formula & symmetry & functional & DOS near E$_{F}$ (about ±0.2 eV) [states/eV per atom] \\
\hline
TiPdAl & P6$_{3}$/mmc, #194 & DFT (r2SCAN) & 0.707 \\